| compound | symmetry | system | theory | remark | result |
|---|---|---|---|---|---|
| trigonal InGa2AsSb2 | P3m1, #156 | neutral arsenic-on-gallium antisite (next to 4 Sb), 24-site supercell | r2SCAN meta-GGA | - | mean outward shift of the defect site's first shell of neighbours 0.110 Å; largest shift of a host atom 0.155 Å |
| (110) tetragonal Ba3LaAg4 surface | P4/mmm, #123 | slab thickness = 5.6 Å | HSE06 hybrid DFT | - | work function 2.37 eV |
| (101) tetragonal TaIr4Al5 surface | P4/mmm, #123 | slab thickness = 8.7 Å | r2SCAN meta-GGA | - | work function 4.18 eV |
| ZrVSe4 | P2/m | sheet, 2 layers | DFT-LDA | - | magnetic moment 0.18 μB/atom |
| orthorhombic Ga6PAs4Sb | Pmm2, #25 | neutral antimony-on-gallium antisite (site 3 of 6), 24-atom host supercell, chemical potentials taken from the elemental phases | r2SCAN meta-GGA | doubtful | formation energy 2.61 eV |
| Sc8CAs3S3 | R-3m | Si substituting for As, 1 in 6 | vdW-DF2 | - | density of states within about 0.4 eV of the Fermi level 0.556 states/eV per atom |
| tetragonal AgZn2AlS4 | I-42m, #121 | - | HISS | - | calculated widest gap near the Fermi level 3.642 eV; calculated gap between filled and empty levels 3.642 eV |
| (100) tetragonal YMnFeSi2 surface | I-4m2, #119 | slab thickness = 3.8 Å | HSE06 hybrid DFT | doubtful: it includes the strain energy of another functional's geometry | surface energy 1.63 J/m2 |